Calculated properties

C$_7$H$_4$NiO$_2$S$_7$ in C2/c, at 2 GPa
functional: r2SCAN+D3(BJ)
electron effective mass: 3.00 electron masses

ZnInGaSnN$_4$ in Amm2, Cm order with 50% unlike pairs
functional: r2SCAN+rVV10
calculated band gap: 0.0 eV

Hf$_3$TaBi$_2$As$_2$ (hafnium tantalum bismuth arsenide) in P3m1
functional: optB88-vdW
formation energy: -0.4 eV per atom

Sr$_2$CuPd$_3$P$_4$ (strontium copper palladium phosphide) in P$\bar{4}$m2, on the lattice of Sr2CuNi3P4
functional: PBEsol+DMFT
largest lasting moment of a d shell in the paramagnet: 0.023 μB
largest instantaneous moment of a d shell: 0.791 μB
mass enhancement of the quasiparticles: 1.012

ordered ZnSn$_{0.5}$Si$_{0.5}$WO$_6$ in P$\bar{3}$
functional: MN15-L
calculated smallest direct gap: 3.279 eV

ordered Sr$_{2.5}$Ca$_{0.5}$Cd$_2$ in P4/mmm, +2% biaxial strain in the (001) plane, other dimensions held
functional: SevenNet-0 (machine-learned potential)
energy relative to the unstrained cell: 4.149 meV/atom
mean in-plane stress, positive in tension: 0.873 GPa

RbBrF$_2$ in R$\bar{3}$m
functional: HSE06+BSE
binding energy of the lowest direct exciton: 3.778 eV

Pd-Co-In compound PdCoIn$_4$ in P4/mmm
functional: GGA-PBEsol
elastic constant C33: 140.8 GPa
elastic constant C44: 31.94 GPa
Poisson's ratio (Hill average): 0.345
longitudinal speed of sound in a polycrystal: 4.055 km/s
transverse speed of sound in a polycrystal: 1.972 km/s
elastic Debye temperature: 242.4 K

ordered GaAs$_{0.2}$Sb$_{0.8}$ in I$\bar{4}$
functional: HSE12
calculated band gap: 1.1 eV
expt.: GaAs0.2Sb0.8 (alloy, F-43m): band gap 0.68 eV (polycrystal, 300 K, optical)

ordered RbNaAuSb$_{0.5}$P$_{0.5}$ in Pm
functional: r²SCAN
electron effective mass: 0.21 electron masses

In5Ga3N8 in C222
functional: TASK
onset of strong absorption (10 per μm): 3.689 eV
reflectance at 589 nm: 22.78 %
refractive index at 589 nm: 2.825
extinction coefficient at 589 nm: 0.051
refractive index at 193 nm: 2.844
extinction coefficient at 193 nm: 1.979

alpha-ThSi2-type LaSi$_2$
functional: HSE
density of states within about 0.2 eV of the Fermi level: 0.341 states/eV per atom

Sr$_3$PbSn$_2$O$_9$ (strontium lead tin oxide) in P$\bar{3}$m1
functional: CHGNet 0.3.0 (machine-learned potential)
volume: 15 Å³ per atom

Tl$_3$SbBr$_6$ in Fm$\bar{3}$m
functional: revTPSS
electron effective mass: 0.18 electron masses

BaLaPt in P4/nmm, on the lattice of BaCaPt
functional: HSE
calculated band gap: 0.0 eV

Cs$_2$Ag$_3$I$_2$Br$_3$ in C2/m
functional: r²SCAN
formation energy: -1.1 eV per atom